Relaxed structures from a DFT study of Ga on Al's site at the 1/2⟨110⟩ 60° dislocation in Al (Fm-3m)

They can include metastable forms and reference structures, such as a clean host or a free molecule. Learned potentials proposed many of the starting structures, and made any amorphous part.

The defect in the dipole's cell (Al629Ga), relaxed in PBEsol with the first 426 atoms held:
630
Lattice="43.3893 0 -0.7098 1.2841 27.7781 0.7352 0 0 8.5178" pbc="T T T"
Al 25.912 0.876 -0.267
Al 20.826 1.059 -0.305
Al 42.283 10.453 -0.291
Al 27.617 3.15 -0.191
Al 22.583 3.271 -0.233
Al 24.313 5.518 -0.17
Al 40.767 8.048 -0.192
Al 32.639 3.179 -0.118
Al 37.671 3.33 -0.068
Al 29.294 5.449 -0.14
Al 34.268 5.519 -0.109
Al 39.254 5.678 -0.104
Al 26.018 7.792 -0.125
Al 30.944 7.769 -0.119
Al 21.109 7.94 -0.125
Al 35.867 7.873 -0.133
Al 22.811 10.21 -0.08
Al 41.154 1.187 -0.003
Al 42.734 3.523 -0.03
Al 24.48 12.485 -0.044
Al 2.209 8.272 0.344
Al 3.698 10.674 0.251
Al 23.665 24.211 0.286
Al 0.896 5.864 0.652
Al 2.873 1.386 0.794
Al 4.491 3.717 0.83
Al 44.328 24.488 0.819
Al 8.019 1.49 0.991
Al 23.372 0.953 1.127
Al 18.273 1.177 1.109
Al 13.153 1.408 1.09
Al 9.747 3.768 1.118
Al 6.125 5.994 1.135
Al 25.104 3.194 1.203
Al 20.053 3.373 1.179
Al 14.944 3.61 1.175
Al 21.814 5.596 1.242
Al 43.195 8.152 1.166
Al 30.129 3.143 1.265
Al 35.153 3.246 1.332
Al 26.805 5.466 1.262
Al 31.78 5.468 1.298
Al 36.758 5.592 1.316
Al 16.768 5.804 1.251
Al 41.759 5.77 1.322
Al 11.492 6.012 1.274
Al 28.48 7.762 1.299
Al 33.406 7.808 1.298
Al 23.559 7.853 1.292
Al 18.676 8.045 1.302
Al 38.322 7.954 1.264
Al 13.914 8.303 1.338
Al 25.244 10.131 1.331
Al 40.196 3.424 1.367
Al 9.278 8.399 1.398
Al 20.391 10.314 1.353
Al 15.6 10.571 1.396
Al 22.07 12.585 1.393
Al 17.28 12.84 1.433
Al 10.841 10.766 1.463
Al 12.485 13.056 1.479
Al 18.94 15.113 1.468
Al 14.131 15.335 1.505
Al 9.285 15.421 1.545
Al 20.624 17.385 1.509
Al 15.8 17.611 1.541
Al 2.543 26.828 1.519
Al 4.59 8.361 1.597
Al 6.091 10.733 1.584
Al 7.673 13.087 1.55
Al 4.438 15.35 1.617
Al 6.042 17.709 1.586
Al 10.927 17.733 1.557
Al 22.338 19.655 1.564
Al 2.744 19.945 1.594
Al 17.502 19.881 1.586
Al 12.593 20.028 1.586
Al 7.667 20.05 1.58
Al 19.306 22.127 1.638
Al 4.342 22.299 1.57
Al 14.298 22.302 1.631
Al 9.317 22.37 1.6
Al 5.97 24.639 1.578
Al 7.621 26.969 1.622
Al 2.851 12.971 1.67
Al 21.102 24.333 1.704
Al 16.026 24.549 1.694
Al 10.992 24.67 1.651
Al 12.698 26.944 1.728
Al 1.298 10.569 1.763
Al 22.895 26.523 1.777
Al 17.784 26.762 1.766
Al 1.9 3.621 2.147
Al 0.314 1.288 2.159
Al 3.465 5.945 2.217
Al 43.389 26.731 2.198
Al 5.437 1.463 2.298
Al 7.12 3.751 2.441
Al 43.83 12.869 2.449
Al 20.826 1.059 2.534
Al 15.714 1.298 2.523
Al 10.59 1.477 2.476
Al 42.283 10.453 2.548
Al 25.912 0.876 2.572
Al 27.617 3.15 2.649
Al 22.583 3.271 2.606
Al 17.508 3.488 2.596
Al 12.357 3.721 2.583
Al 40.767 8.048 2.648
Al 32.639 3.179 2.722
Al 29.294 5.449 2.7
Al 24.312 5.518 2.669
Al 34.268 5.519 2.73
Al 19.304 5.694 2.663
Al 39.254 5.678 2.736
Al 14.176 5.92 2.684
Al 8.78 6.023 2.666
Al 26.018 7.792 2.714
Al 30.943 7.769 2.72
Al 21.109 7.94 2.714
Al 35.867 7.873 2.706
Al 16.274 8.166 2.736
Al 41.154 1.187 2.837
Al 37.671 3.33 2.771
Al 42.734 3.523 2.809
Al 11.592 8.408 2.785
Al 22.811 10.21 2.76
Al 17.988 10.436 2.791
Al 13.221 10.698 2.846
Al 24.48 12.485 2.796
Al 19.672 12.708 2.832
Al 6.946 8.365 2.88
Al 8.466 10.761 2.934
Al 14.886 12.964 2.875
Al 10.078 13.096 2.929
Al 21.332 14.981 2.868
Al 16.541 15.235 2.907
Al 11.711 15.399 2.942
Al 18.22 17.507 2.947
Al 5.264 13.044 3.023
Al 6.861 15.402 2.995
Al 3.602 17.651 3.031
Al 8.484 17.739 2.988
Al 13.367 17.689 2.969
Al 19.935 19.776 2.998
Al 5.204 20.01 3.003
Al 15.051 19.967 3.008
Al 10.131 20.057 3.002
Al 1.852 22.226 2.984
Al 6.83 22.35 3.002
Al 11.806 22.353 3.037
Al 3.457 24.572 2.968
Al 8.481 24.676 3.034
Al 5.082 26.911 2.983
Al 3.698 10.674 3.091
Al 2.017 15.271 3.087
Al 21.842 22.017 3.05
Al 16.796 22.224 3.058
Al 23.665 24.211 3.125
Al 18.557 24.448 3.121
Al 13.506 24.626 3.097
Al 10.161 26.978 3.105
Al 2.209 8.272 3.184
Al 20.337 26.644 3.191
Al 15.237 26.868 3.173
Al 0.896 5.864 3.491
Al 2.873 1.386 3.633
Al 4.491 3.717 3.669
Al 44.328 24.488 3.658
Al 8.019 1.49 3.83
Al 18.273 1.177 3.948
Al 13.153 1.408 3.929
Al 23.372 0.953 3.966
Al 25.104 3.194 4.042
Al 20.053 3.373 4.018
Al 14.944 3.61 4.014
Al 9.747 3.768 3.958
Al 6.125 5.994 3.974
Al 43.195 8.152 4.005
Al 30.129 3.143 4.105
Al 26.805 5.466 4.102
Al 31.78 5.468 4.137
Al 21.814 5.596 4.082
Al 16.768 5.804 4.09
Al 11.492 6.012 4.114
Al 28.48 7.762 4.138
Al 33.406 7.808 4.137
Al 23.559 7.853 4.131
Al 18.676 8.045 4.142
Al 38.322 7.954 4.104
Al 35.153 3.246 4.171
Al 40.196 3.424 4.206
Al 36.758 5.592 4.155
Al 41.759 5.77 4.161
Al 13.914 8.303 4.177
Al 9.278 8.399 4.238
Al 25.244 10.131 4.17
Al 20.391 10.314 4.192
Al 15.6 10.571 4.235
Al 22.07 12.585 4.233
Al 10.841 10.766 4.302
Al 17.28 12.84 4.272
Al 12.485 13.056 4.318
Al 18.94 15.113 4.308
Al 14.131 15.335 4.344
Al 20.624 17.385 4.349
Al 4.59 8.361 4.436
Al 6.091 10.733 4.423
Al 7.673 13.087 4.389
Al 9.285 15.421 4.384
Al 15.8 17.611 4.38
Al 6.042 17.709 4.425
Al 10.927 17.733 4.397
Al 22.338 19.655 4.403
Al 2.744 19.945 4.433
Al 17.502 19.881 4.426
Al 12.593 20.028 4.425
Al 7.667 20.05 4.419
Al 4.342 22.299 4.409
Al 9.317 22.37 4.44
Al 5.97 24.639 4.417
Al 2.543 26.828 4.358
Al 2.851 12.971 4.509
Al 4.438 15.35 4.456
Al 19.306 22.127 4.477
Al 14.298 22.302 4.47
Al 21.102 24.333 4.543
Al 16.026 24.549 4.533
Al 10.992 24.67 4.49
Al 7.621 26.969 4.461
Al 1.298 10.569 4.602
Al 22.895 26.523 4.617
Al 17.784 26.762 4.605
Al 12.698 26.944 4.567
Al 0.314 1.288 4.998
Al 1.9 3.621 4.986
Al 43.389 26.731 5.037
Al 5.437 1.463 5.137
Al 3.465 5.945 5.056
Al 10.59 1.477 5.316
Al 7.12 3.751 5.281
Al 43.83 12.869 5.289
Al 25.912 0.876 5.411
Al 20.826 1.059 5.374
Al 15.714 1.298 5.362
Al 22.583 3.271 5.445
Al 17.508 3.488 5.436
Al 12.357 3.721 5.422
Al 42.283 10.453 5.387
Al 27.617 3.15 5.488
Al 29.294 5.449 5.539
Al 24.312 5.518 5.508
Al 19.304 5.694 5.502
Al 14.176 5.92 5.523
Al 8.78 6.023 5.506
Al 35.867 7.873 5.545
Al 40.767 8.048 5.487
Al 32.639 3.179 5.561
Al 37.671 3.33 5.61
Al 42.734 3.523 5.648
Al 34.268 5.519 5.57
Al 39.254 5.678 5.575
Al 26.018 7.792 5.553
Al 30.944 7.769 5.56
Al 21.109 7.94 5.553
Al 16.274 8.166 5.576
Al 11.592 8.408 5.624
Al 22.811 10.21 5.599
Al 17.988 10.436 5.63
Al 24.48 12.485 5.635
Al 41.154 1.187 5.676
Al 6.946 8.365 5.72
Al 13.221 10.698 5.685
Al 19.672 12.708 5.671
Al 14.886 12.964 5.714
Al 21.332 14.981 5.707
Al 16.541 15.235 5.746
Al 8.466 10.761 5.773
Al 10.078 13.096 5.768
Al 6.861 15.402 5.835
Al 11.711 15.399 5.781
Al 18.22 17.507 5.787
Al 8.484 17.739 5.827
Al 13.367 17.689 5.809
Al 19.935 19.776 5.837
Al 5.204 20.01 5.842
Al 15.051 19.967 5.847
Al 10.131 20.057 5.841
Al 1.852 22.226 5.823
Al 6.83 22.35 5.841
Al 3.457 24.572 5.807
Al 5.082 26.911 5.823
Al 3.698 10.674 5.93
Al 5.264 13.044 5.863
Al 2.017 15.271 5.926
Al 3.602 17.651 5.871
Al 21.842 22.017 5.889
Al 16.796 22.224 5.897
Al 11.806 22.353 5.877
Al 13.506 24.626 5.936
Al 8.481 24.676 5.873
Al 10.161 26.978 5.945
Al 2.209 8.272 6.023
Al 23.665 24.211 5.965
Al 18.557 24.448 5.96
Al 20.337 26.644 6.031
Al 15.237 26.868 6.012
Al 0.896 5.864 6.33
Al 2.873 1.386 6.472
Al 4.491 3.717 6.508
Al 44.328 24.488 6.497
Al 8.019 1.49 6.669
Al 23.372 0.953 6.806
Al 18.273 1.177 6.787
Al 13.153 1.408 6.769
Al 9.747 3.768 6.797
Al 6.125 5.994 6.814
Al 43.195 8.152 6.845
Al 30.129 3.143 6.944
Al 25.104 3.194 6.882
Al 20.053 3.373 6.858
Al 14.944 3.61 6.853
Al 26.805 5.466 6.941
Al 21.814 5.596 6.921
Al 16.768 5.804 6.929
Al 38.322 7.954 6.943
Al 35.153 3.246 7.01
Al 40.196 3.424 7.046
Al 31.78 5.468 6.976
Al 36.758 5.592 6.995
Al 41.759 5.77 7
Al 11.493 6.012 6.953
Al 28.48 7.762 6.977
Al 33.406 7.808 6.976
Al 23.559 7.853 6.971
Al 18.676 8.045 6.981
Al 13.914 8.303 7.016
Al 25.244 10.131 7.01
Al 20.391 10.314 7.032
Al 9.278 8.399 7.077
Al 15.6 10.571 7.074
Al 10.841 10.766 7.142
Al 22.07 12.585 7.072
Al 17.28 12.84 7.112
Al 18.94 15.113 7.147
Al 7.673 13.087 7.228
Al 12.485 13.056 7.157
Al 14.131 15.335 7.183
Al 9.285 15.421 7.223
Al 20.624 17.385 7.188
Al 15.8 17.611 7.219
Al 10.927 17.733 7.236
Al 22.338 19.655 7.243
Al 4.342 22.299 7.248
Al 2.543 26.828 7.197
Al 4.59 8.361 7.275
Al 6.091 10.733 7.262
Al 2.851 12.971 7.348
Al 4.438 15.35 7.295
Al 6.042 17.709 7.265
Al 2.744 19.945 7.273
Al 17.502 19.881 7.265
Al 12.593 20.028 7.264
Al 7.667 20.05 7.258
Al 19.306 22.127 7.316
Al 14.298 22.302 7.31
Al 9.317 22.37 7.279
Al 5.97 24.639 7.256
Al 10.992 24.67 7.33
Al 7.621 26.969 7.301
Al 1.298 10.569 7.442
Al 21.102 24.333 7.382
Al 16.026 24.549 7.372
Al 17.784 26.762 7.445
Al 12.698 26.944 7.406
Al 22.895 26.523 7.456
Al 0.314 1.288 7.838
Al 1.9 3.621 7.826
Al 3.465 5.945 7.895
Al 43.389 26.731 7.876
Al 5.437 1.463 7.977
Al 7.12 3.751 8.12
Al 43.83 12.869 8.128
Al 15.714 1.298 8.202
Al 10.59 1.477 8.155
Al 17.508 3.488 8.275
Al 12.357 3.721 8.262
Al 19.304 5.694 8.341
Al 8.78 6.023 8.345
Al 14.176 5.92 8.362
Al 16.274 8.166 8.415
Al 11.592 8.408 8.464
Al 17.988 10.436 8.47
Al 13.221 10.698 8.524
Al 19.672 12.708 8.511
Al 21.332 14.981 8.546
Al 6.946 8.365 8.559
Al 8.466 10.761 8.613
Al 14.886 12.964 8.553
Al 10.078 13.096 8.607
Al 16.541 15.235 8.586
Al 11.711 15.399 8.621
Al 18.22 17.507 8.626
Al 13.367 17.689 8.648
Al 3.457 24.572 8.647
Al 5.264 13.044 8.702
Al 6.861 15.402 8.674
Al 3.602 17.651 8.71
Al 8.484 17.739 8.667
Al 19.935 19.776 8.677
Al 5.204 20.01 8.681
Al 15.051 19.967 8.687
Al 10.131 20.057 8.68
Al 21.842 22.017 8.728
Al 1.852 22.226 8.663
Al 16.796 22.224 8.737
Al 6.83 22.35 8.681
Al 11.806 22.353 8.716
Al 8.481 24.676 8.713
Al 5.082 26.911 8.662
Al 2.017 15.271 8.766
Al 18.557 24.448 8.8
Al 13.506 24.626 8.776
Al 10.161 26.978 8.784
Al 20.337 26.644 8.87
Al 15.237 26.868 8.852
Al 39.01 12.647 -0.264
Al 30.99 0.847 -0.158
Al 37.443 10.247 -0.187
Al 34.174 12.464 -0.158
Al 36.065 0.989 -0.056
Al 27.684 10.086 -0.097
Al 32.569 10.108 -0.125
Al 29.326 12.398 -0.084
Al 30.939 14.731 -0.09
Al 26.128 14.764 -0.018
Al 29.336 19.42 0.062
Al 27.108 21.809 0.187
Al 32.464 21.827 0.312
Al 28.854 24.056 0.342
Al 25.456 26.414 0.371
Al 30.589 26.329 0.469
Al 34.119 24.082 0.654
Al 35.733 26.428 0.675
Al 37.717 21.952 0.82
Al 39.267 24.295 0.785
Al 40.845 26.63 0.755
Al 41.233 19.77 0.94
Al 42.747 22.14 0.856
Al 42.991 15.172 1.012
Al 39.716 17.367 1.038
Al 41.421 12.757 1.095
Al 38.17 14.95 1.137
Al 36.387 19.552 1.097
Al 28.449 0.842 1.195
Al 39.869 10.344 1.186
Al 36.595 12.544 1.211
Al 34.916 17.131 1.206
Al 33.527 0.905 1.32
Al 30.127 10.08 1.312
Al 35.009 10.166 1.268
Al 31.75 12.416 1.304
Al 33.348 14.768 1.275
Al 38.61 1.087 1.393
Al 26.901 12.421 1.358
Al 28.535 14.724 1.372
Al 23.725 14.856 1.426
Al 30.147 17.058 1.366
Al 31.654 19.459 1.431
Al 25.391 17.122 1.455
Al 27.021 19.411 1.516
Al 1.168 17.57 1.647
Al 29.811 21.798 1.633
Al 24.43 21.901 1.618
Al 26.249 24.101 1.718
Al 28.018 26.344 1.824
Al 31.482 24.066 1.856
Al 33.174 26.348 2.012
Al 35.172 21.874 2.139
Al 38.297 26.531 2.145
Al 36.716 24.2 2.165
Al 41.804 24.394 2.225
Al 43.678 19.864 2.326
Al 40.243 22.049 2.271
Al 42.132 17.473 2.401
Al 38.801 19.668 2.416
Al 40.581 15.062 2.491
Al 37.314 17.252 2.528
Al 39.011 12.646 2.574
Al 35.763 14.843 2.627
Al 30.99 0.847 2.681
Al 27.685 10.087 2.743
Al 32.569 10.109 2.714
Al 37.444 10.247 2.652
Al 34.174 12.467 2.682
Al 32.523 17.09 2.712
Al 34.016 19.457 2.699
Al 36.066 0.99 2.783
Al 29.326 12.399 2.756
Al 30.941 14.734 2.75
Al 26.128 14.764 2.822
Al 27.772 17.053 2.838
Al 23.012 17.25 2.905
Al 29.332 19.42 2.905
Al 24.699 19.518 2.963
Al 27.108 21.808 3.027
Al 32.485 21.821 3.145
Al 28.857 24.052 3.182
Al 25.456 26.414 3.211
Al 30.589 26.329 3.309
Al 34.122 24.092 3.496
Al 35.736 26.43 3.514
Al 39.268 24.297 3.625
Al 40.846 26.631 3.594
Al 37.724 21.955 3.663
Al 42.747 22.14 3.695
Al 41.232 19.77 3.778
Al 41.421 12.757 3.934
Al 42.991 15.171 3.852
Al 39.719 17.366 3.876
Al 36.403 19.548 3.934
Al 28.449 0.842 4.034
Al 39.868 10.345 4.026
Al 38.173 14.948 3.975
Al 34.918 17.142 4.04
Al 35.009 10.166 4.107
Al 31.751 12.417 4.144
Al 36.596 12.544 4.05
Al 33.349 14.777 4.114
Al 33.528 0.906 4.16
Al 38.609 1.087 4.232
Al 30.127 10.079 4.152
Al 26.901 12.42 4.197
Al 28.535 14.724 4.211
Al 30.149 17.061 4.207
Al 23.726 14.857 4.266
Al 25.392 17.123 4.295
Al 31.664 19.46 4.268
Al 27.021 19.412 4.357
Al 1.168 17.57 4.486
Al 29.826 21.797 4.472
Al 24.43 21.901 4.457
Al 26.25 24.101 4.557
Al 31.486 24.068 4.694
Al 28.018 26.344 4.663
Al 33.174 26.35 4.852
Al 35.165 21.867 4.974
Al 36.714 24.198 5.005
Al 38.296 26.53 4.984
Al 40.244 22.049 5.111
Al 41.804 24.394 5.064
Al 42.132 17.474 5.24
Al 43.678 19.864 5.165
Al 40.581 15.062 5.331
Al 38.807 19.667 5.256
Al 39.01 12.647 5.414
Al 37.318 17.245 5.364
Al 30.99 0.847 5.521
Al 37.444 10.247 5.491
Al 34.174 12.467 5.52
Al 35.763 14.843 5.464
Al 34.027 19.451 5.529
Al 36.066 0.989 5.623
Al 27.685 10.087 5.582
Al 32.569 10.109 5.553
Al 29.326 12.399 5.594
Al 30.941 14.735 5.59
Al 32.524 17.088 5.556
Al 26.128 14.764 5.661
Al 27.772 17.053 5.677
Al 23.012 17.25 5.744
Al 29.336 19.421 5.746
Al 24.698 19.518 5.803
Al 27.113 21.809 5.866
Al 32.478 21.827 5.987
Al 28.857 24.054 6.02
Al 25.456 26.414 6.05
Al 30.589 26.329 6.147
Al 34.122 24.092 6.335
Al 35.736 26.43 6.354
Al 40.845 26.631 6.434
Al 37.721 21.955 6.503
Al 42.747 22.14 6.534
Al 39.268 24.296 6.464
Al 41.233 19.77 6.619
Al 42.991 15.172 6.691
Al 39.717 17.366 6.718
Al 41.421 12.757 6.774
Al 38.171 14.95 6.816
Al 36.416 19.541 6.765
Al 28.449 0.842 6.874
Al 35.009 10.166 6.946
Al 39.869 10.345 6.865
Al 36.595 12.544 6.889
Al 34.922 17.133 6.875
Al 33.527 0.906 6.999
Al 30.127 10.079 6.991
Al 26.901 12.421 7.037
Al 31.751 12.416 6.982
Al 28.535 14.725 7.05
Al 33.35 14.771 6.953
Al 30.149 17.063 7.046
Al 38.609 1.086 7.071
Al 23.725 14.857 7.105
Al 25.391 17.122 7.134
Al 31.674 19.462 7.106
Al 27.02 19.412 7.195
Al 1.168 17.57 7.326
Al 29.817 21.8 7.312
Al 24.431 21.901 7.296
Al 26.25 24.102 7.396
Al 31.481 24.071 7.533
Al 28.018 26.345 7.502
Al 33.174 26.35 7.692
Al 35.156 21.855 7.81
Al 36.709 24.195 7.843
Al 38.294 26.529 7.824
Al 41.805 24.394 7.903
Al 43.678 19.864 8.005
Al 40.244 22.048 7.951
Al 42.132 17.474 8.08
Al 38.803 19.667 8.099
Al 40.58 15.063 8.171
Al 37.311 17.252 8.209
Al 35.762 14.842 8.304
Al 32.521 17.074 8.393
Ga 34.018 19.445 8.371
Al 27.772 17.053 8.516
Al 23.012 17.25 8.584
Al 24.698 19.518 8.642
